Computed values

Calculations on Rh₃CuAl₂ (space group P4/mmm) with MACE-MPA-0 (machine-learned potential) (remark: without LO-TO splitting) yield a highest phonon wavenumber at q = 0 (without LO–TO splitting) of 337 cm^-1.
With DFT-PBEsol, we obtain for NbRu₃RhAl₃ (space group Amm2) a formation enthalpy of -0.73 eV/atom.
With DFT-PBEsol, we obtain for LaPtSb (space group P3m1) a B_0 of 96 GPa.
With PET-OMAD-S (machine-learned potential), we obtain for CaC2-type yttrium dicarbide a formation enthalpy of -0.23 eV/atom. In experiments on YC2 (I4/mmm), the formation enthalpy is -27 kcal/mol (298 K).
With DFT (LDA), we obtain for InAl2P2Sb (space group I-4m2) a formation enthalpy of -0.29 eV/atom.
Calculations on Cu₈Ga (space group I4/mmm) (on the lattice of Pd8Ga) with DFT-r2SCAN (remark: without LO-TO splitting) yield a highest phonon wavenumber at q = 0 (without LO–TO splitting) of 117 cm^-1.
Calculations on V₄LiCuC₂ (space group P6̄m2) with DFT-PBEsol yield an intrinsic resistivity at 300 K of 51.8 μΩ cm.
With DFT-r2SCAN, we obtain for CaSc₂ZrO₆ (space group R3) a static ε_r of 17.5.